Computed values

compound  symmetry  functional  result
Ag<sub>2</sub>Ga<sub>6</sub>Al  P-6m2, #187  r2SCAN meta-GGA  heat of formation 0.11 eV atom⁻¹
Sr<sub>5</sub>Mn<sub>5</sub>O<sub>13</sub>  P4/m, #83  r²SCAN+U  magnetization M 0.00 μB/atom
C<sub>9</sub>H<sub>10</sub>O<sub>4</sub>  P2<sub>1</sub>, #4  r²SCAN+rVV10 shifted to the HSE06 gap  refractive index in the long-wavelength limit 1.68; electronic dielectric constant 2.83; refractive index n (λ = 589 nm) 1.72; static electronic birefringence 0.127; birefringence at 589 nm 0.144; V-number 28
YNi<sub>4</sub>Pt<sub>8</sub>  I4/mmm, #139  r2SCAN meta-GGA  yttrium 4d occupation number per atom 2.0; centre of gravity of the occupied Y 4d states with respect to the Fermi energy -3.35 eV; nickel 3d occupation number per atom 8.7; centre of gravity of the occupied Ni 3d states with respect to the Fermi energy -2.26 eV; platinum 5d occupation number per atom 9.0; centre of gravity of the occupied Pt 5d states with respect to the Fermi energy -3.36 eV